[r2SCAN meta-GGA] Rh2LaB2C(112) slab in I4/mmm, B termination above LaRh2C: mean tensile surface stress (τ_11 + τ_22)/2 = 1.7 N/m
[r2SCAN with HSE06 band edges] wurtzite AlN in P63mc, La on Al's site (remark: further charges may be stable): transition level ε(+/0) measured from the VBM = 0.90 eV, transition level ε(+/0) measured down from the CBM = 4.70 eV
[r2SCAN meta-GGA] BiCa4PO(100) slab in I4mm, BiCa4PO termination above BiCa4PO, from the bulk band edges: E_vac − E_CBM = 2.27 eV
[r2SCAN meta-GGA] iridium trioxide (IrO3) in R-3c, (10-11) facet, O termination above O and Ir: vacuum work function = 7.11 eV
[HSE06 hybrid DFT] Ca2P2Se6 in P21/c, (100) surface, ending in Se over Se and Ca, from the bulk band edges: E_vac − E_CBM = 3.06 eV
[r2SCAN+rVV10] Nb3TeI7 in P3m1: computed electronic band gap of a single layer = 0.80 eV
[r2SCAN meta-GGA] BCBF (BaCa(BO3)F) in Cm, (010) facet, O termination above CaF: γ_surf = 0.92 J/m^2
[r2SCAN meta-GGA] magnesium ruthenium oxide MgRu2O6 in P321, (0001) facet, 6 O (out of 9 O) termination above Mg2Ru3: vacuum work function = 6.79 eV
[r2SCAN with HSE06 band edges] sillenite-type bismuth silicon oxide, missing silicon atom, Δμ at the growth limit of lowest defect ΔH_f (remark: further charges may be stable): defect formation energy at mid-gap = 1.58 eV
[r2SCAN meta-GGA] PdO2 in Pnnm, (010) surface, ending in half a plane of O over Pd, 2 O and Pd, from the bulk band edges: ionization potential = 7.85 eV
[r2SCAN+rVV10] strontium zirconium selenide SrZr4Se8 in R-3m, (10-11) facet, 2 Se termination above 2 Zr and, on the other side, 2 Se termination above SrZr2: averaged surface energy E_surf = 0.70 J/m^2, mean direction-averaged surface stress (tensile positive) = 1.0 N/m
[r2SCAN with HSE06 band edges] perovskite calcium zirconium sulfide in Pnma, interstitial hydrogen, Δμ at the growth limit of lowest defect ΔH_f: formation energy (charge +1, Fermi level at VBM) = -0.30 eV, formation energy (charge -1, Fermi level at VBM) = 3.54 eV
[r2SCAN with HSE06 band edges] ternary skutterudite Rh2Ge3Se3 in R-3, Cl on Se's site, site 18f at 0.02 0.19 0.33: transition level ε(+/0) measured from the VBM = 0.93 eV, transition level ε(+/0) measured down from the CBM = 0.04 eV
[r2SCAN meta-GGA] lanthanum nickel silicide LaNiSi2 in Cmcm, neutral missing silicon atom, Si-rich chemical potential, lattice site 4c, frac. coords. [0, 0.46, 0.25]: formation enthalpy = 1.73 eV
[r2SCAN meta-GGA] Pd5InSe in P4/mmm, (101) surface, ending in half a plane of Pd over Pd and Pd: mean tensile surface stress (τ_11 + τ_22)/2 = 1.3 N/m
[r2SCAN+rVV10 with HSE06 band edges] GaBa2GeN in P21/m, boron dopant on a germanium site, Δμ at the growth limit of lowest defect ΔH_f: formation energy (charge +1, Fermi level at VBM) = 4.43 eV, formation energy (charge 0, Fermi level at VBM) = 4.05 eV, formation energy (charge -1, Fermi level at VBM) = 4.41 eV
[r2SCAN+rVV10 with HSE06 band edges] Ca2Sb2S5 in P21/c, sulfur-on-antimony antisite defect, Wyckoff 4e, x = 0.38, y = 0.66, z = 0.95: zero-phonon line for electron capture in charge state 0 = 1.21 eV, reorganisation energy λ for electron capture by a centre of charge 0 = 0.58 eV, avg. phonon energy (e⁻ capture at q = 0) = 25 meV, lower bound on the HR factor for electron capture at charge 0 = 23.2, classical activation energy for non-radiative electron capture by a centre of charge 0 = 0.17 eV, free-to-bound emission peak (radiative electron capture, initial q = 0) = 0.62 eV
[r2SCAN meta-GGA] Ni3PdSi4 in Pmm2, (010) surface, ending in half a plane of PdSi over NiSi: vertical relaxation of surface silicon (negative towards the centre of the slab) = -0.19 angstrom, vertical relaxation of surface palladium (negative towards the centre of the slab) = -0.12 angstrom
[HSE06 hybrid DFT] double perovskite MgLa2GeO6, missing magnesium atom (remark: further charges may be stable): transition level ε(4+/2+) measured from the VBM = 0.55 eV, transition level ε(4+/2+) measured down from the CBM = 5.44 eV, transition level ε(2+/2-) measured from the VBM = 1.10 eV, transition level ε(2+/2-) measured down from the CBM = 4.89 eV
[r2SCAN+rVV10 with HSE06 band edges] 2H-WTe2 in P63/mmc, W vacancy, in the growth that favours it most: formation energy (charge -4, Fermi level at VBM) = 7.07 eV
[r2SCAN+rVV10 with HSE06 band edges] GeSiS3 in P21/c, missing sulfur atom, Wyckoff 4e, x = 0.51, y = 0.74, z = 0.8 (remark: further charges may be stable): transition level ε(2+/0) measured from the VBM = 1.05 eV, transition level ε(2+/0) measured down from the CBM = 1.85 eV, transition level ε(0/2-) measured from the VBM = 2.19 eV, transition level ε(0/2-) measured down from the CBM = 0.71 eV
[r2SCAN meta-GGA] delta-tungsten mononitride, Si as a dilute alloying solute (remark: it replaces W): solution energy referenced to the solute chemical potential at saturation = 2.98 eV, misfit volume ΔV = -0.9 Å³ per solute atom
[r2SCAN meta-GGA] La3Ni2In3 in C2/m, (20-1) surface, ending in La over In: vacuum work function = 2.57 eV
[HSE06 hybrid DFT] Cd2Si2AsP3 in C2, (11-1) surface, ending in As over CdSi, from the bulk band edges: E_vac − E_CBM = 3.76 eV
[HSE06 hybrid DFT] barium yttrium fluoride BaYF5 in C2/c, (001) facet, F termination above F and BaYF, from the bulk band edges: E_vac − E_CBM = 0.28 eV
[HSE06 hybrid DFT] SnBa2Te2Se2(001) slab in P21/m, Ba termination above Te, from the bulk band edges: ionization potential = 3.88 eV
[HSE06 hybrid DFT] strontium calcium copper oxide Sr3CaCu4O8 in Pmmm, (010) facet, Sr3CaO4 termination above Cu4O4, from the bulk band edges: E_vac − E_CBM = 1.77 eV
[r2SCAN meta-GGA] PrCu4Al8 intermetallic in I4/mmm, neutral missing aluminum atom, 8j site at (0.28, 0.5, 0), Al-rich conditions: formation enthalpy = 0.73 eV
[r2SCAN with HSE06 band edges] tetragonal copper cadmium germanium selenide, nitrogen dopant on a selenium site: transition level ε(0/-) measured from the VBM = 0.05 eV, transition level ε(0/-) measured down from the CBM = 0.80 eV
[r2SCAN with HSE06 band edges] lithium copper oxide LiCuO in I4/mmm, missing copper atom, Δμ at the growth limit of lowest defect ΔH_f (remark: further charges may be stable): defect formation energy at mid-gap = 0.85 eV
[r2SCAN meta-GGA] rubidium copper oxide RbCuO in I4/mmm, (110) facet, 2 Rb termination above CuO2, from the bulk band edges: ionization potential = 2.45 eV
[r2SCAN with HSE06 band edges] Ag2MgSnS4 in I-4, Al on Mg's site, in the growth that favours it most (remark: further charges may be stable): defect formation energy at mid-gap = 0.31 eV